{"formula": "Sc5SbS4", "sg": "Immm, orthorhombic", "xc": "HSE", "calculated energy band gap [eV]": 0.00}
{"formula": "RbAgTiTe3", "sg": "P21/m, monoclinic", "xc": "r²SCAN+rVV10", "mean Bader atomic volume of rubidium [Å3]": 28.3, "mean Bader atomic volume of silver [Å3]": 20.9, "mean Bader atomic volume of titanium [Å3]": 11.3, "mean Bader atomic volume of tellurium [Å3]": 40.2}
{"formula": "Cu2CdSiS4", "sg": "I-42m", "xc": "r²SCAN shifted to the HSE06 gap", "refractive index n (λ → ∞)": 2.49, "electronic dielectric constant": 6.22, "refractive index n (λ = 589 nm)": 2.66, "static electronic birefringence": 0.011, "refractive-index anisotropy at 589 nm": 0.018, "direct absorption onset at α = 1 μm⁻¹ [eV]": 2.40}
{"formula": "Rb2PBr5", "sg": "I4mm, tetragonal", "xc": "r²SCAN+rVV10", "mean Bader atomic volume of rubidium [Å3]": 28.4, "mean Bader atomic volume of phosphorus [Å3]": 17.1, "mean Bader atomic volume of bromine [Å3]": 37.3}
{"formula": "CuAuSbTe", "sg": "R-3m, rhombohedral", "xc": "r²SCAN", "bare plasma frequency ω_pl [eV]": 4.45, "root-mean-square Fermi velocity [×10⁵ m/s]": 6.07, "ρ·λ [×10⁻¹⁶ Ω m²]": 16.0, "lowest plasma frequency ω_p [eV]": 4.07, "maximum Drude plasma frequency [eV]": 4.62, "ρλ along the most favorable axis [×10⁻¹⁶ Ω m²]": 15.1}
{"formula": "La6NSe3S2", "sg": "C2/m, monoclinic", "xc": "r²SCAN+rVV10", "nearest-neighbour La–N distance [Å]": 2.68, "nearest-neighbour La–S distance [Å]": 2.89, "nearest-neighbour La–Se distance [Å]": 3.02}
{"formula": "SrNiIrZn", "sg": "R3m", "xc": "r²SCAN", "interband ε_2 at 0.5 eV": 22, "interband ε_2 at 0.75 eV": 47, "interband ε_2 at 1 eV": 36, "interband ε_2 at 1.25 eV": 21, "interband ε_2 at 1.5 eV": 16, "interband ε_2 at 2 eV": 12}
{"formula": "Rb2NpI4Br2", "sg": "C2/m, monoclinic", "xc": "r²SCAN+rVV10", "formation energy per atom [eV atom⁻¹]": -1.58}
{"formula": "NbFeRhZn", "sg": "F-43m", "xc": "r²SCAN", "atomic volume [Å³ per atom]": 14.1}
{"formula": "YRhGaAl4", "sg": "P4/mmm, tetragonal", "xc": "r²SCAN", "V_zz at the Al nucleus [×10²¹ V/m²]": 4.40, "asymmetry parameter η of the Al EFG tensor": 0.63, "Al quadrupolar coupling magnitude [MHz]": 15.6, "Al NQR frequency ν_NQR (highest line) [MHz]": 4.39}
{"formula": "Sc4SbP2", "sg": "Cmcm, orthorhombic", "xc": "r²SCAN", "real permittivity ε′ at 633 nm": 11, "optical dielectric constant (imaginary part, 633 nm)": 9.9}
{"formula": "LiLaOTe", "sg": "P4/nmm, tetragonal", "xc": "r²SCAN", "formation energy per atom [eV atom⁻¹]": -2.51}